Formula	Case	Theory	Remark	Result
amorphous HfO2 with 6.7 OH/nm²	reaction O-H* + HfCp(NMe2)3 → O-Hf(C5H5)(NMe2)2* + HNMe2 (HfCp(NMe2)3 = (cyclopentadienyl)tris(dimethylamido)hafnium) at a full inhibitor layer of iodoethane (bound by EtI → C2H5* + I*; 1.7 per nm²), less one molecule per cell,, 1.19 nm² periodic slab model	r²SCAN+rVV10	one patch of a glass that a learned potential made	Bader charge of the reacting O atom at the transition state -1.33 e; Bader charge of the reacting H atom at the transition state 0.56 e; Bader charge of the reacting Hf atom at the transition state 2.36 e; Bader charge of the reacting N atom at the transition state -1.22 e
amorphous Al2O3 with 7.2 OH/nm²	reaction O-H* + MoCl5 → O-MoCl4* + HCl at a full inhibitor layer of bis(dimethylamino)dimethylsilane (bound by SiMe2(NMe2)2 + H* → SiC4H12N* + C2H7N; 1.8 per nm²), less one molecule per cell,, 1.11 nm² periodic slab model	r²SCAN+rVV10	one patch of a glass that a learned potential made; the slab has a lower form	Bader charge of the reacting O atom at the transition state -1.21 e; Bader charge of the reacting H atom at the transition state 0.51 e; Bader charge of the reacting Mo atom at the transition state 2.21 e; Bader charge of the reacting Cl atom at the transition state -0.57 e
native oxide of Co metal (wurtzite CoO(0001) model, 5.7 bridging OH groups per nm²)	reaction [C2H3O2]* + Ru(tmm)(CO)3 → [C2H3O2]Ru(tmm)(CO)2* + CO (Ru(tmm)(CO)3 = tricarbonyl(trimethylenemethane)ruthenium) at a full inhibitor layer of acetic acid (bound by AcOH + OH* → C2H3O2* + H2O; 5.7 per nm²), 1.40 nm² periodic slab model	r²SCAN+rVV10	an unconfirmed saddle	Bader charge of the reacting O atom at the transition state -1.23 e; Bader charge of the reacting Ru atom at the transition state 0.88 e; Bader charge of the reacting C atom at the transition state 1.17 e
amorphous SiO2 with 4.1 OH per nm²	reaction [C5H9O2]* + Mo(CO)6 → [C5H9O2]Mo(CO)5* + CO at a full inhibitor layer of pivalic acid (bound by tBuCOOH + OH* → C5H9O2* + H2O; 2.8 per nm²), 1.45 nm² cell	r²SCAN+rVV10	one patch of a glass that a learned potential made; the slab has a lower form	Bader charge of the reacting O atom at the transition state -1.25 e; Bader charge of the reacting Mo atom at the transition state 1.46 e; Bader charge of the reacting C atom at the transition state 1.16 e